Task: estimate the r2SCAN+rVV10 result for the etch step CH3F(g) → CH3 (on 1 Ta) + F (on 1 Ta) (CH3F breaking its C-F bond) on bare cubic TaN(100), distorted (1.54 nm² cell) (remark: its electronic state is in doubt; the ideal slab's distortion is peculiar to this cell).
Answer: interatomic F-C distance in the activated complex (bond cleaved by the reaction) 1.76 Å and lower bound on ν‡, the imaginary frequency at the saddle point 765 cm⁻¹